DFT results

| crystal | symmetry | case | functional | computed VBM–CBM gap [eV] |
|---|---|---|---|---|
| Cs2ScBiTe4 | P2/m | - | AM05 | 1.52 |
| Sr3Sc2O5S | P4/mmm | under biaxial strain of +1.5% in the (001) plane | r2SCAN | 3.97 |
| NaCuHgSnSe4 | I-4 | under biaxial strain of -1.2% in the (110) plane | HSE06 | 0.98 |
| ZrPt2S3Se3 | P3m1 | - | HSE06+D3(BJ) | 0.29 |
| Al2BAs3 | Imm2 | under biaxial strain of +1% in the (100) plane, other dimensions fixed | r2SCAN | 1.07 |
| TiNi2As2 | P-3m1 | - | r2SCAN+rVV10 | 0.00 |
| Ti5TaSb2 | P-4m2 | - | WC | 0.00 |
| Cs2AgRhCl6 | P-3m1 | under biaxial strain of -1% in the (10-10) plane | HSE06 | 2.47 |
| Sn2SSe3 | Pm | - | HSE06+D3(BJ) | 1.40 |
| YAg5 | F-43m | - | HSE06 | 0.00 |
| ZrTiN2O | C2/m | - | r2SCAN+D3(BJ) | 0.89 |
| RbTlSiSe3 | P1 | - | DD-r2SCANH | 3.21 |
| Cd2AsI | I-42d | - | HISS | 1.83 |
| ZrPtZn | P-62m | lattice fixed to that of ZrPtAl | PBEsol | 0.00 |
| CdGaSn2 | P4/mmm | - | HSE06 | 0.00 |
| zinc-blende GeC | F-43m | - | B3LYP | 3.06 |